Computed values

When Na replacing Hg (NaHg) in cinnabar-type mercury telluride (1 in every 12 substituted) is calculated with DFT-r2SCAN, the substitutional energy is -0.75 eV.
We ran DFT-PBEsol on W replacing Hf (WHf) (3-fold site) in Hf8CN4 in R-3m (1 in every 32 substituted) and found that its substitutional energy is 2.04 eV.
When Zn substituting for Ag in Ti3Ag2 in I4/mmm (1 in 18) is calculated with DFT-r2SCAN (remark: doubtful: the cells may differ in a second way, such as a distortion that only some of them made, so their differences needn't come from the stated change), the substitutional energy is -0.31 eV.
We ran SevenNet-l3i5 (machine-learned potential) on Rh replacing Y (RhY) in AlB2-type yttrium diboride in P6/mmm (1 in every 8 substituted) and found that its substitutional energy is 1.51 eV.